Computed values

compound, system, method, remark, result
TaN(001)/a-HfO2/TaN(001) MIM structure, Hf atom (bonded to 7 O at 2.01 to 2.71 Å and 1 N at 2.63 Å; 2.8 Å into the amorphous HfO2 from the electrode's outer plane) in a stack, DFT (r2SCAN), one small model of the interface, Bader charge on Hf in the ground state 2.67 e; electron gain Δn at the core-hole site (bands within ~1 eV of E_F) 0.59
"bare Si(100), with buckled dimers (p(2×2))", "Hf atom (in Cl2Hf; bonded to 2 Cl, and to 3 Si of the surface) of reacted HfCl4 (split into Cl2Hf (on Si) and 2 × Cl (on Si)), coverage 0.85 per nm²", r2SCAN on r2SCAN+rVV10 geometries, "other products may be lower; less sure, as electrons probably drifted into a level that the hole pulls down", "Hf Bader charge (core-hole state, incl. hole charge) 1.54 e; Bader electron gain ΔN of the adsorbate in response to core ionization (overestimates the transferred charge) 0.96"
"dried amorphous SiO2 surface with strained, exposed Si and a free OH density of 1.4 nm⁻²", "Hf atom (in Cl3Hf; bonded to 3 Cl, and to O of the surface) of the adsorbed product of the step O-H* + HfCl4 → O-HfCl3* + HCl, adsorption density 0.69 nm⁻²", r2SCAN on r2SCAN+rVV10 geometries, "one small patch, and a learned potential made the glass; the surface is metastable, as it has a lower form; the product may have lower forms", "Bader charge on Hf in the ground state 2.40 e; Hf Bader charge (core-hole state, incl. hole charge) 2.45 e; Bader electron gain ΔN of the adsorbate in response to core ionization (overestimates the transferred charge) 0.24"
TiN(111)/o-Hf0.5Zr0.5O2/TiN(111) capacitor, Hf atom (bonded to 6 O at 2.04 to 2.42 Å; 2.7 Å into the orthorhombic Hf0.5Zr0.5O2 from the electrode's outer plane that the polarization points away from) in a stack, DFT (r2SCAN), one small model of the interface; the stack's own moments are left out, Bader charge on Hf in the ground state 2.25 e; electron gain Δn at the core-hole site (bands within ~1 eV of E_F) 0.65